Calculated properties

crystal & system & functional & remark & d(Cl–B) [Å] & height above the topmost non-hydrogen atom of the adsorbate-free surface [Å] \\
\hline
adsorbate-free Cu(111) & Cl atom (in BCl2; bonded to B) of the adsorbed product of the step BCl3 → BCl2* + Cl*, adsorbed at an areal density of 1.14/nm² & r2SCAN+rVV10 & the product may have lower forms & 1.82 & 2.6 \\